Computed values

With r2SCAN, we obtain for tetragonal Ca$_5$Ag$_2$Ge [#140] a resistivity times mean free path along worst axis of 47.2 ×10⁻¹⁶ Ω m².
Calculations on monoclinic SrFeGe$_2$ [#11] with r2SCAN yield a resistivity times mean free path along worst axis of 98.5 ×10⁻¹⁶ Ω m².